Calculated properties

## Ag [Fm-3m]
PBE results
Poisson's ratio (Voigt–Reuss–Hill average): 0.355
polycrystalline P-wave velocity: 3.722 km/s
transverse acoustic velocity vT in polycrystalline form: 1.764 km/s
Debye temperature ΘD from the average sound velocity: 225.7 K
measured: Poisson's ratio 0.367 (fcc), longitudinal speed of sound 3.7 km/s (isotropic material), transverse speed of sound 1.59 km/s (from measured elastic properties), Debye temperature 226 K (fcc, calorimetric, low-temperature limit)

## anatase titanium dioxide(110) slab [#141], slab thickness = 6.7 Å
PBEsol results
mean nearest-neighbour distance: 1.839 Å
geometric slab thickness excluding atomic radii: 5.564 Å
separation of the closest pair of atoms: 1.779 Å